ωB97M-V//ωB97X-D3(BJ) predicts that gaseous SiCl(SH) (name: chloro(sulfanyl)silicon) has a Si 3s share of the orbital emptied by vertical ionization of 30 %, a Si 3p share of the orbital emptied by vertical ionization of 27 %, a S 3p share of the orbital emptied by vertical ionization of 24 %, a Cl 3p share of the orbital emptied by vertical ionization of 16 % and a root-mean-square radius of the orbital emptied by vertical ionization of 1.9 Å.
ωB97M-V//ωB97X-D3(BJ) predicts that gaseous Si(OMe)2 (name: dimethoxosilicon) has a Si 3s share of the orbital emptied by vertical ionization of 40 %, a Si 3p share of the orbital emptied by vertical ionization of 27 %, a O 2p share of the orbital emptied by vertical ionization of 22 %, a C 2p share of the orbital emptied by vertical ionization of 4 % and a root-mean-square radius of the orbital emptied by vertical ionization of 1.6 Å.